DFT results

r²SCAN gives Au5InZn4 (space group P4/mmm) a 5d orbital population per Au atom (occupied states) of 9.8, a DOS-weighted average of E − EF over occupied Au 5d states of -5.16 eV, a 3d orbital population per Zn atom (occupied states) of 10, a DOS-weighted average of E − EF over occupied Zn 3d states of -7.97 eV, a 5s orbital population per In atom (occupied states) of 1.3 and a DOS-weighted average of E − EF over occupied In 5s states of -5.76 eV.
r²SCAN+U predicts that Fr2PuI6 (space group Fm-3m) has a total magnetic moment per atom of 0.00 μB per atom.
r²SCAN + spin-orbit coupling predicts that Cs2IrO6Rb (space group Fm-3m) has a SO split-off energy of 0.018 eV, an energy separation of the spin-split valence bands of 0.00 meV, a k-linear spin-splitting coefficient of the valence band of 0.00 eV Å, a conduction band spin-splitting energy of 0.00 meV and a coefficient α of the linear-in-k spin splitting in the conduction band of 0.00 eV Å.
r²SCAN predicts that the 121Sb Mössbauer spectrum of La2Ir4SnSb3 (space group P-4m2) has a site-averaged isomer shift δIS (rel. to InSb) of 2.48 mm/s.
r²SCAN gives Fe5Mn7Sc (space group Cm) a 3d orbital population per Sc atom (occupied states) of 1.9, a DOS-weighted average of E − EF over occupied Sc 3d states of -1.93 eV, a 3d orbital population per Mn atom (occupied states) of 5.7, a DOS-weighted average of E − EF over occupied Mn 3d states of -2.96 eV, a 3d orbital population per Fe atom (occupied states) of 6.8 and a DOS-weighted average of E − EF over occupied Fe 3d states of -2.47 eV.
r²SCAN gives Ga3InZn2 (space group C2/m) a resistivity–mean free path product along the worst axis of 19.2 ×10⁻¹⁶ Ω m².
r²SCAN+U+rVV10 predicts that CdCl9Cs3Cu2 (space group C2/m) has an electric field gradient Vzz at Cu of -18.0 ×10²¹ V/m², a Cu quadrupolar asymmetry parameter ηQ of 0.03, an unsigned quadrupole coupling constant (QCC) of Cu of 95.9 MHz, a maximum copper nuclear quadrupole resonance (NQR) frequency of 47.9 MHz, an electric field gradient Vzz at Cd of -14.7 ×10²¹ V/m² and a Cd quadrupolar asymmetry parameter ηQ of 0.10.
r²SCAN gives MgRh3Sc2 (space group P-3m1) a mean Bader charge on scandium atoms of 1.57 e, a mean Bader charge on magnesium atoms of 1.57 e and a mean Bader charge on rhodium atoms of -1.57 e.
r²SCAN+rVV10 predicts that In2SSe2 (space group C2/m) has a shear elastic modulus of 14.7 GPa, a Young's modulus of elasticity of 36.5 GPa, a Poisson coefficient of 0.24, a calculated density of 5.14 g/cc, a bulk modulus of 19.3 GPa and an elastic anisotropy (universal index) of 2.9.
r²SCAN+U gives Sr2V3O8(OH) (space group P21/m) an electron density-of-states effective mass of 10 mₑ, a conduction-band effective DOS at 300 K of 8.2e+20 cm⁻³, a CB1–CB2 separation within the CBM spin channel of 0.47 eV, an effective hole mass for density of states calculations of 22 mₑ, an effective density of states for holes at T = 300 K of 2.6e+21 cm⁻³ and a spacing between the uppermost valence band and the next one of like spin of 0.15 eV.
r²SCAN+rVV10 predicts that AsP2Sb (space group R3m) has an interband imaginary permittivity ε″ at 0.5 eV of 8.7, an interband imaginary permittivity ε″ at 0.75 eV of 15, an interband imaginary permittivity ε″ at 1 eV of 15, an interband imaginary permittivity ε″ at 1.25 eV of 23, an interband imaginary permittivity ε″ at 1.5 eV of 19 and an interband imaginary permittivity ε″ at 2 eV of 22.
r²SCAN predicts that recoil-free γ-ray resonance absorption by tin-119 in Au2SbSn (space group P4/mmm) has a Sn Mössbauer shift δ (w.r.t. CaSnO3 or SnO2) of 2.46 mm/s, a Sn Mössbauer ΔEQ of -0.10 mm/s, an electric field gradient Vzz at Sn of 1.21 ×10²¹ V/m² and a Sn quadrupolar asymmetry parameter ηQ of 0.00.
r²SCAN gives Ti2Nb6Mo (space group P-1) a bare intraband plasma frequency ħω_p of 4.97 eV, a lowest bare plasma energy over all polarisations of 4.64 eV, a lowest-energy plasmon of 10.51 eV, a localized surface plasmon resonance quality factor −ε1/ε2 at 633 nm of 0.26, a solar absorptance αs (opaque) of 31 % and a VLT (10 nm film) of 22 %.
r²SCAN predicts that O41Sr7Te12V4 (space group P-1) has a nearest-neighbour V–O distance of 1.63 Å, a nearest-neighbour Te–O distance of 1.84 Å and a nearest-neighbour Sr–O distance of 2.44 Å.
r²SCAN+rVV10 predicts that potassium hexachloroniobate(V) (space group C2/c) has a nearest-neighbour Nb–Cl distance of 2.36 Å and a nearest-neighbour K–Cl distance of 3.42 Å.
r²SCAN gives CGeV3 (space group Cmcm) a 2p orbital population per C atom (occupied states) of 3.3 and a DOS-weighted average of E − EF over occupied C 2p states of -4.59 eV.
r²SCAN + spin-orbit coupling gives Al2Fr2O7Sb2 (space group P-3m1) an energy separation of the spin-split valence bands of 0.00 meV, a k-linear spin-splitting coefficient of the valence band of 0.00 eV Å, a conduction band spin-splitting energy of 0.00 meV and a coefficient α of the linear-in-k spin splitting in the conduction band of 0.00 eV Å.
r²SCAN predicts that La3RhGa3Si2 (space group P-62m) has a 4s orbital population per Ga atom (occupied states) of 1.1, a DOS-weighted average of E − EF over occupied Ga 4s states of -6.50 eV, a 4p orbital population per Ga atom (occupied states) of 2.0, a DOS-weighted average of E − EF over occupied Ga 4p states of -3.03 eV, a 3p orbital population per Si atom (occupied states) of 2.8 and a DOS-weighted average of E − EF over occupied Si 3p states of -2.25 eV.
r²SCAN gives Sr2Pd3Sn4Ge (space group P-4m2) a width of the photon-energy range with hyperbolic dispersion of 0.00 eV and an average imaginary part of the interband relative permittivity (800–2500 nm) of 42.
r²SCAN gives Ga2MnSc3 (space group Cmmm) an elastic constant C11 of 152 GPa, an elastic constant C12 of 16.6 GPa, an elastic constant C13 of 69.3 GPa, an elastic constant C22 of 155 GPa, an elastic constant C23 of 63.8 GPa and an elastic constant C33 of 100 GPa.
r²SCAN gives AgPdY (space group I4mm) a resistivity–mean free path product along the worst axis of 15.7 ×10⁻¹⁶ Ω m².
r²SCAN predicts that AlTaV (space group Amm2) has a resistivity–mean free path product along the worst axis of 71.5 ×10⁻¹⁶ Ω m².
r²SCAN predicts that B2MoV (space group Pmc21) has an average Bader volume per V atom of 8.7 Å^3, an average Bader volume per Mo atom of 12.9 Å^3 and an average Bader volume per B atom of 8.5 Å^3.
r²SCAN predicts that Cr5Sb4 (space group I4/m) has a Cr spin moment magnitude (with SOC) of 3.26 Bohr magnetons.
r²SCAN+U gives Co5CuLi4O12 (space group C2) an average Bader volume per Li atom of 3.0 Å^3, an average Bader volume per Cu atom of 7.6 Å^3, an average Bader volume per Co atom of 6.8 Å^3 and an average Bader volume per O atom of 12.0 Å^3.
r²SCAN gives RbURuO6 (space group Imma) an asymptotic Curie temperature of -493 K.
HSE06 gives Mn2O4Sc (space group Imma) a calculated energy band gap of 2.21 eV.
r²SCAN+rVV10 gives C6H12MnN8O4 (space group P-1) a nearest-neighbour O–H distance of 0.99 Å, a nearest-neighbour C–H distance of 1.08 Å, a minimum N–N interatomic distance of 1.16 Å, a nearest-neighbour O–N distance of 1.31 Å, a nearest-neighbour C–N distance of 1.36 Å and a nearest-neighbour Mn–O distance of 2.14 Å.
r²SCAN predicts that Cr4InMnS8 (space group F-43m) has a mean Bader charge on manganese atoms of 1.21 e, a mean Bader charge on indium atoms of 1.30 e, a mean Bader charge on chromium atoms of 1.40 e and a mean Bader charge on sulfur atoms of -1.01 e.
r²SCAN predicts that CaCu7Ni5 (space group Imm2) has a total magnetic moment per atom of 0.00 μB per atom.
HSE06 predicts that Ba4Ir6O19 (space group I23) has a calculated smallest valence-to-conduction band separation at the same k-point of 0.95 eV.
r²SCAN predicts that Au3CaY (space group Cmcm) has a mean Bader charge on calcium atoms of 1.37 e, a mean Bader charge on yttrium atoms of 1.85 e and a mean Bader charge on gold atoms of -1.08 e.